Calculated properties

Calculations on tetragonal K₄PtNiH₄ (space group P4/mmm) (-2% uniaxial strain along [110]) with PBEsol yield an E_strain of 1.170 meV/atom and a uniaxial stress σ (positive in tension) of -0.897 GPa.